First-principles data

formula	space group	system	theory	remark	result
Sc-Pd-Zn compound Sc3Pd2Zn7	C2/m, no. 12	Ni substituting for Pd, on 1 of 6 sublattice sites	r²SCAN	-	lattice constant a 8.930 Å; lattice constant b 5.154 Å; lattice constant c 8.919 Å; mean distance from the doped site to its 6 nearest neighbours 2.535 Å; change in volume per atom -0.842 %
wolframite indium orthotantalate	-	Re substituting for Ta, on 1 of 4 sublattice sites	TPSS	-	net spin moment of the cell 2 μB; largest spin moment on one atom 1.486 μB
Cr-Fe compound Cr4Fe5	I4/mmm, no. 139	vanadium substituting for Cr, on 1 of 12 sublattice sites	PBEsol	doubtful: the cells may be in different spin or electronic states, so their differences needn't come from the stated change	substitution energy -0.46 eV
kusachiite (bismuth cuprate)	-	Cl substituting for O, on 1 of 16 sublattice sites	HSE06	not the ground state; doubtful: it includes the strain energy of another functional's geometry	substitution energy 2.08 eV